{"formula": "C2H4/Rh(111), clean surface", "case": "associative (non-dissociative) adsorption at 1.01 nm⁻²", "xc": "rev-vdW-DF2", "length of the shortest adsorbate-to-surface C-Rh bond [Å]": 2.16}